DFT results

Q: What does PBEsol give for ScAlB2N4 [Pm] (remark: without LO-TO splitting)?
A: The highest-frequency Γ mode without LO–TO splitting is 1062 cm⁻¹.

Task: estimate the PBEsol result for PbHg4Se4Te [I-4m2] (remark: without LO-TO splitting).
Answer: highest-frequency Γ mode without LO–TO splitting 160 cm⁻¹